- NaIO2F2 (space group Cmcm, orthorhombic), sodium-site lead, 1/4 substitution: HSE (remark: doubtful: a missing or small moment may come from starting with too little spin, or none) calculated largest gap near EF 3.310 eV, calculated E_LUMO − E_HOMO 0.000 eV, net spin magnetization integrated over the cell 0.000 Bohr magnetons, largest atomic spin magnetic moment 0.000 Bohr magnetons
- Pb2SSe (space group R-3m, rhombohedral), (11-20) surface plane, d_slab = 4.2 Å: revPBE (remark: doubtful: it includes the strain energy of another functional's geometry) surface energy 0.06 J m-2
- Cu3Al (space group Pmmn), (100) surface, 8.3 Å film: LDA density of electronic states g(E) within roughly 0.2 eV on either side of the Fermi level 0.391 states/eV per atom
- WMoN2 (space group P6_3/mmc, hexagonal), (11-20) surface plane, d_slab = 7.0 Å: LDA ⟨dNN⟩ 2.090 Å, geometric slab thickness excluding atomic radii 5.481 Å, shortest interatomic distance 2.048 Å
- CoNiSnSi (space group P4mm, tetragonal), (110) surface plane, d_slab = 9.1 Å: LDA ⟨dNN⟩ 2.302 Å, geometric slab thickness excluding atomic radii 7.461 Å, shortest interatomic distance 2.184 Å
- Sr2TiSnO6 (space group Fm-3m): HSE calculated band gap 4.65 eV
- lead iodide (PbI2) (space group Cmce, orthorhombic): rSCAN calculated Eg^dir 2.599 eV; vs measured: PbI2 (P-3m1): band gap 2.3 eV
- Ta3B2 (space group P4/mbm), neutral C interstitial, 30-atom cell, B-rich: r²SCAN (remark: doubtful: it includes the strain energy of another functional's geometry) E_form 1.71 eV
- MoSeTe (space group R3m), sheet, 3 layers: PBE+D3(BJ) (remark: doubtful: the gap is so narrow that the bands may be crossed or inverted) calculated Eg^dir 0.169 eV
- cubic BAs (space group F-43m), (110) surface, 15.3 Å film: LDA VBM depth below vacuum 5.25 eV
- β-lithium nitride (space group P6_3/mmc, hexagonal), neutral hydrogen interstitial, supercell size: 24 atoms: SCAN largest atomic spin magnetic moment 0.086 Bohr magnetons
- MgZnCdO3 (space group Cm): GGA-PBE volume per atom 13.9 Å^3/atom